Simulation summary

r2SCAN+rVV10//rev-vdW-DF2 gives atomic H on C-precovered Mo(321) (5.4 C/nm²) (cell cross-section 1.11 nm^2) (remark: the same calculation in rev-vdW-DF2 missed its lab check on clean surfaces; the surface itself rearranges; the layer rearranges into a lower form than its reference; the layer has a lower arrangement that the search missed) an E_form (ref. H2(g)) of -1.18 eV and an E_ads − E_ads(clean surface), positive if weaker of -0.29 eV.
r2SCAN+rVV10//rev-vdW-DF2 gives Ru(C2H4)Cp(CO)2 adsorbed on Ru(10-11) (remark: the same calculation in rev-vdW-DF2 missed its lab check; a ligand is bound by another atom than usual; some starts fell apart, so it may be short-lived) a formation energy taking Ru(s), CH4(g), H2O(g) and H2(g) as the reference states of 7.37 eV.